Simulation summary

1. SnZrS₂Se₂ (space group P3̄m1), tin-site aluminum (Al(Sn)), 1 in 4: rVV10 calculated energy separation between the highest filled and lowest empty states 0.000 eV
2. Al₃InAs₂Sb₂ (space group P3m1): optB86b-vdW calculated energy separation between the highest filled and lowest empty states 0.000 eV
3. Al₂CaBa₂P₄ (space group P1̄), calcium-site lutetium (Lu(Ca)), 1 in 4: N12 calculated energy separation between the highest filled and lowest empty states 0.000 eV
4. AlCuRu (space group F4̄3m), ruthenium-site molybdenum (Mo(Ru)), 25% Mo: DFT (LDA) (remark: doubtful: the moment doesn't fit the electron count, so bands are partly filled on this k-mesh) calculated energy separation between the highest filled and lowest empty states 0.000 eV
5. CrMo₂VO₆ (space group R3), chromium-site tungsten (W(Cr)), 1 in 4: vdW-DF-cx calculated energy separation between the highest filled and lowest empty states 0.000 eV
6. Ga₅In₂Sb₇ (space group R3m), neutral vacant gallium site (Va(Ga)) (site 4 of 5), 42-atom cell: DFT-PBEsol (remark: doubtful: the moment doesn't fit the electron count, so bands are partly filled on this k-mesh) calculated energy separation between the highest filled and lowest empty states 0.000 eV
7. Al₂Ga₄P₃As₃ (space group Pm), neutral aluminum-on-arsenic antisite defect (Al(As)) (site 1 of 3), 24-atom cell: DFT-PBEsol calculated energy separation between the highest filled and lowest empty states 0.000 eV
8. Ta₂NiO₆ (space group P4₂/mnm), nickel-site rhenium (Re(Ni)), 1 in 4: hybrid DFT (HSE06) calculated energy separation between the highest filled and lowest empty states 0.000 eV, net μ_spin per cell 7 μ_B, largest on-site spin moment 1.758 μ_B